Calculated properties

HSE06 predicts that a (1 0 0)-oriented InK$_{3}$Br$_{4}$ surface [I4/mmm] (t$_{film}$ = 13.1 Å) has an electron affinity of 1.5 eV.

LDA gives a (0 1 0)-oriented InHg$_{2}$AgS$_{4}$ surface [Cm] (t$_{film}$ = 6.2 Å) an electron affinity of 4.2 eV.